At the DFT (r2SCAN) level, rhombohedral ZrAlLaSrO6(11-20) surface (space group No. 146) shows a surface energy of 1.37 J/m².
At the DFT (r2SCAN) level, Zn2TiGe2O8 (space group Cmc21) shows a density of 5.55 g/cm³ and a cohesive energy of 5.03 eV/atom.
At the DFT (r2SCAN) level, monoclinic In3TlK2O6 (space group No. 12) shows a volume of 14.9 Å³ per atom.
According to DFT (r2SCAN), triclinic ordered Al2PI1.625Br1.375 (space group No. 1) has a computed band gap of 2.31 eV.